Simulation summary

Calculations on polar orthorhombic (Pca21) Hf0.5Zr0.5O2 with Mn on 3.12% of the cation sites and compensating vacancies on 1.56% of the O sites (stress-free, one quasi-random Zr16Hf15MnO63 cell, uniform polarization reversal with oxygen crossing the cation planes, through Pbcm) with PBEsol (remark: not checked against measurements) yield an activation barrier for ferroelectric switching of 145.9 meV per formula unit, an E_reversed − E_initial (dopants fixed in place) of 0.5 meV per formula unit and a spontaneous polarization Ps (half the switched charge along c) of 65.9 μC/cm².
With ωB97M-V/SMD//B3LYP-D4 with no outer waters, we obtain for the aqueous [RuF4(OH)(H2O)]⁻ ion (octahedral, S = 1) an energy of the highest occupied molecular orbital of -9.517 eV, an energy of the lowest unoccupied molecular orbital (which may be diffuse) of -0.932 eV, a solvation free energy (continuum model) of -312.2 kJ mol⁻¹ and a dipole moment (origin at the center of mass) of 7.45 D.
Calculations on gaseous Ru(Me-amd)2(CO)2 (name: dicarbonylbis(N,N'-dimethylacetamidinato)ruthenium) with ωB97M-V//ωB97X-D3(BJ) yield a Ru 4d weight in the excess-electron MO of the relaxed anion of 63 %, a N 2p weight in the excess-electron MO of the relaxed anion of 16 %, a N 2s weight in the excess-electron MO of the relaxed anion of 6 %, a Ru 5s weight in the excess-electron MO of the relaxed anion of 6 % and a r_rms (added-electron orbital, anion at its optimized geometry) of 1.7 Å.
With r²SCAN-D4//ωB97X-D3(BJ), we obtain for the appearance of O⁺ from gaseous GeOCl under electron impact (co-products: GeCl + 2 e⁻) (remark: not checked against measurements) a thermochemical threshold at 0 K of 17.98 eV.
With ωB97M-V/SMD//B3LYP-D4 with 12 explicit outer waters, we obtain for the binding of C6H5O7³⁻ to [Fe(H2O)6]²⁺ in water to give [Fe(C6H5O7)(H2O)3]⁻ and 3 H2O (ligand, in any protonation state: citrate) (remark: this method missed its lab check; the method's mean absolute error on like measurements is 1.8 log units) a log10 K_assoc at T = 25 °C of 10.6 and a standard Gibbs free energy of reaction at 25 °C of -60.2 kJ mol⁻¹.
With r²SCAN with a full core hole, we obtain for an O atom (neighbours Ga at 1.94 Å (which has 5 O), Ga at 1.99 Å (5 O), In at 2.24 Å (5 O), In at 2.30 Å (6 O); 1.74 Å from the defect) at an O vacancy (charge +2; the missing O was bonded to 3 Ga; nearest metals Ga at 1.7 Å, Ga at 2.1 Å, Ga at 2.7 Å, Ga at 2.7 Å and In at 3.3 Å) in amorphous InGaZnO4 (cooled at 3 K/ps) (1 eV broadening, energy scale calibrated to ZnO's measured peak) (remark: not checked against measurements; a learned potential made the glass; includes a lasting rearrangement of the glass) an O K-edge absorption cross section at the 1st of 2 peaks of 1.29 Mb and an O K-edge XAS peak cross-section (peak 2 of 2) of 0.83 Mb.
Calculations on gaseous F (name: fluorine atom) with ωB97M-V//ωB97X-D3(BJ) (remark: not checked against measurements) yield an AIE of 17.43 eV.
Calculations on interstitial Cd in diamond cubic Si (Fd-3m) (in its lowest form at each charge) with DD-r²SCAN yield a ΔV_rel (q = +2, EF = EV) of 19.4 Å3, a trace of the relaxation volume tensor for q = +2, EF at the CBM of 13.9 Å3, a gradient of formation energy against tensile biaxial strain, (001) plane, charge +2, p-type limit (EF at VBM) of -151 meV/% and a dE_f/dε (uniaxial stress ∥ [110], tensile ε > 0, q = +2, EF = E_VBM) of -71 meV/%.
With HSE06, we obtain for a Si dangling bond back-bonded to three C atoms near the SiO2/4H-SiC(11-20) interface (d = 0.8 Å into 4H-SiC from interface 2) (remark: one site in one model; this method failed its lab check) a +1/0 trap level above the valence band edge of 4H-SiC of 1.69 eV, a +1/0 transition level below the CBM of 4H-SiC of 1.44 eV, a +1/0 CTL referenced to the VBM of amorphous SiO2 of 3.80 eV, a trap level (+1/0) below EC of a-SiO2 of 3.67 eV, a 0/-1 trap level above the valence band edge of 4H-SiC of 2.94 eV and a 0/-1 transition level below the CBM of 4H-SiC of 0.19 eV.
Calculations on the process BaO(g) + e⁻ → Ba⁺(g) + O(g) + 2e⁻ with CCSD(T)//ωB97X-D3(BJ) (remark: not checked against measurements) yield a thermochemical threshold at 0 K of 10.74 eV.
Calculations on O at an interstitial site (O_i) in FeSi-type RuSi (μi = μi(pure element) for every species) with r²SCAN with HSE06 band edges (remark: an unsure finite-size correction; a lower state may be missing; not checked against measurements) yield a formation energy with the Fermi level at midgap of 0.81 eV and a favored charge state for the Fermi level at the gap center of 0.00 e.
With r²SCAN ΔSCF on r²SCAN+rVV10 geometries, we obtain for a C atom (in C8H18MoN2; bonded to 3 H and C; one of 6 alike) of the adsorbed product of the step O-Mo(NtBu)2(NMe2)* + H → O-Mo(NtBu)2* + HNMe2 (earlier: Mo(NtBu)2(NMe2)2 binds at O-H and loses NMe2 as HNMe2) on α-cristobalite SiO2(101) with 4.9 single silanols per nm² (coverage 0.61 per nm²) (remark: its lab check passed, but had no case like this; the product may have lower forms) a binding energy Eb of the carbon 1s level with respect to the vacuum level of the surface without adsorbates (calibrated to one measured line) of 290.03 eV.
Calculations on the gas-phase dissociation Al(MeCp)Me⁺ → Al(MeCp)⁺ + CH3 with ωB97M-V//ωB97X-D3(BJ) (remark: not checked against measurements) yield an energy change on dissociation at 0 K of 3.70 eV.
Calculations on gaseous InMe2(OSiMe3) with PBE0-D3(BJ) yield an In-C bond distance, center to ligand of 2.142 Å, an In-O bond distance, center to ligand of 2.006 Å, an intrinsic atomic orbital charge on the central In of 1.12 e and an atoms-in-molecules (AIM) charge of the central In atom of 1.41 e.
With rev-vdW-DF2, we obtain for the reaction CH3NH* → CH3N* + H* on Si-terminated PtSi(011) (axes b < a < c) (remark: not checked against measurements; the surface itself rearranges) a reaction energy for separately adsorbed reactants and products of 0.68 eV.
With r²SCAN+rVV10, we obtain for Mo(CO)6 adsorbed on a full inhibitor layer of acetylacetone (enol) (bound by Hacac + NH2* → C5H7O2* + NH3; 3.4 per nm²), less one molecule per cell, on amorphous Si3N4 with surface densities of 4.3 NH2 and 4.3 NH per nm² (1.16 nm² supercell) (remark: not checked against measurements; one patch of a glass that a learned potential made; the slab has a lower form) a ΔE_ads for the molecularly adsorbed state (negative = stable) of -0.65 eV.